Calculated properties

crystal; space group; system; method; result
LiRa4Sb3O12; Im-3m, #229; -; r2SCAN; energy spacing of the two uppermost valence bands 0.00 eV
VNi7Sb2As2; I4/mmm, #139; -; r2SCAN; "minimum Ni–As interatomic distance 2.30 Å; closest Ni–Ni contact distance 2.49 Å; minimum V–Ni interatomic distance 2.49 Å; minimum Ni–Sb interatomic distance 2.58 Å"
Mg2FeGe2; C2/m; -; r2SCAN; "minimum Fe–Ge interatomic distance 2.36 Å; minimum Mg–Ge interatomic distance 2.76 Å"
SrZnSn; P63/mmc, #194; 119Sn Mössbauer spectrum; r2SCAN; "chemical isomer shift of tin relative to SnO2 or CaSnO3 1.75 mm/s; quadrupolar splitting for Sn 0.36 mm/s; principal EFG component Vzz at the Sn site -4.36 ×10²¹ V/m²; (Vxx − Vyy)/Vzz at the Sn site 0.00"
V4GaAlN2; P-6m2, #187; -; r2SCAN; "principal EFG component Vzz at the Ga site -13.4 ×10²¹ V/m²; (Vxx − Vyy)/Vzz at the Ga site 0.07; Ga NQCC (absolute value) 55.6 MHz; highest nuclear quadrupole resonance frequency of gallium 27.8 MHz; principal EFG component Vzz at the Al site -3.67 ×10²¹ V/m²; (Vxx − Vyy)/Vzz at the Al site 0.08"
C14H16Cl2PtS2; P-1, #2; -; r²SCAN+rVV10 shifted to the HSE06 gap; "n (λ = 589 nm, E at 34° to a) 1.78; refractive index at 589 nm for light polarized at 35° to b 1.91; n at 589 nm along the indicatrix axis 55° from the crystallographic c axis 2.01"
ScTaSi2O8; I-4m2, #119; -; r2SCAN; "dE_g/dP 21.5 meV/GPa; theoretical dE_g/d ln V -5.08 eV; theoretical direct-gap volume deformation potential aV -6.17 eV; bulk modulus B 236 GPa"
K2(H2O2)(C2O4); C2/c, #15; -; r2SCAN; "me* (17° from [100]) 5.3 m0; electron effective mass along a direction 17° from the reciprocal axis c* 11 m0; effective electron mass in the b direction 12 m0"
CdSn2S3; Imm2; -; r²SCAN+rVV10 shifted to the HSE06 gap; "long-wavelength refractive index 3.14; ε∞ 9.83; refractive index at a wavelength of 589 nm 3.73; Δn(λ → ∞) 0.058; double refraction for 589 nm light 0.332; direct absorption onset at α = 1 μm⁻¹ 1.41 eV"
MgAu6Zn12; R-3, #148; -; r2SCAN; "N_5d(EF) of Au in states/(eV·Au atom) 0.045; N_3d(EF) of Zn in states/(eV·Zn atom) 0.005"
W5SiB2; I4/mcm, #140; -; r2SCAN; "stiffness matrix element C11 534 GPa; stiffness matrix element C12 195 GPa; stiffness matrix element C13 241 GPa; stiffness matrix element C33 487 GPa; stiffness matrix element C44 199 GPa; stiffness matrix element C66 143 GPa"
Cm6TeO12; R-3; -; HSE06; theoretical bandgap 3.09 eV
BiMgTeO6; P-31c; -; r2SCAN; "O NQCC (absolute value) 7.86 MHz; highest nuclear quadrupole resonance frequency of oxygen 2.18 MHz"
C7H6ClN5Zn; P21/c, #14; -; r²SCAN+rVV10; "ΔE_hull 231 meV/atom; cohesive energy (E_coh) 4.84 eV atom⁻¹; mass per unit volume 1.86 g/cc"
CsY(NH2)4; C2/c, #15; -; r2SCAN; "minimum N–H interatomic distance 1.02 Å; minimum Y–N interatomic distance 2.36 Å; minimum Cs–N interatomic distance 3.23 Å"
MnNi5Ge; P4/mmm, #123; -; r2SCAN; "mean atoms-in-molecules (AIM) charge on Mn 0.70 e; mean atoms-in-molecules (AIM) charge on Ni -0.16 e; mean atoms-in-molecules (AIM) charge on Ge 0.11 e"
GaAlGe; F-43m; -; r2SCAN; "real part of the relative permittivity at 633 nm -39; imaginary part of the dielectric function at 633 nm 19"
Ca2Ru3RhSi4; P-4m2, #115; -; r2SCAN; "Bader volume averaged over Ca sites 12.8 Å^3; Bader volume averaged over Ru sites 20.5 Å^3; Bader volume averaged over Rh sites 20.5 Å^3; Bader volume averaged over Si sites 15.1 Å^3"
La2Ni3IrGa4; P-4m2, #115; -; r2SCAN; "Bader volume averaged over La sites 20.9 Å^3; Bader volume averaged over Ni sites 16.1 Å^3; Bader volume averaged over Ir sites 22.7 Å^3; Bader volume averaged over Ga sites 15.9 Å^3"
La2MgIr3As4; P-4m2; -; r2SCAN; "Drude plasma frequency 3.93 eV; √⟨v_F²⟩ 5.90 ×10⁵ m/s; λ × ρ0 19.5 ×10⁻¹⁶ Ω m²; min. plasma freq. 3.05 eV; maximum Drude plasma frequency 4.31 eV; resistivity–mean free path product along the best axis 16.7 ×10⁻¹⁶ Ω m²"
CdZnPdF6; P-31c, #163; -; r2SCAN; theoretical minimum vertical gap between the valence and conduction bands 2.43 eV
TlZnSbCl6; P312; -; r²SCAN+rVV10; volume 29.1 Å3/atom
GaGe2Si; I-42d, #122; -; r2SCAN; "R at λ = 450 nm 30 %; R at λ = 550 nm 19 %; R at λ = 633 nm 22 %; R at λ = 650 nm 27 %"
MgPd6Te2; P-62m, #189; -; r2SCAN; D(EF) 0.40 per eV per atom